- VNbSc$_{2}$O$_{7}$ (Cm, #8): DFT-r2SCAN volume per atom 13.5 Å³/atom